First-principles data

According to DD-PBE0 on HSE06 geometries, Ca on Al's site next to Ca on Al's site in wurtzite AlN in P63mc (charge 0, spin 1, about C1 symmetry, nucleus: N with 3 Al at 1.90 to 1.95 Å and 1 Ca at 2.19 Å, 3.4 Å from the atom with the most spin) has an isotropic ¹⁴N hyperfine coupling a of 11.8 MHz, an axial ¹⁴N hyperfine coupling b (A∥ = a + 2b) of 17.7 MHz, a quadrupole coupling eQVzz/h of ¹⁴N of 4.90 MHz and a net spin on the atom (in its Voronoi cell) of 0.736 electrons.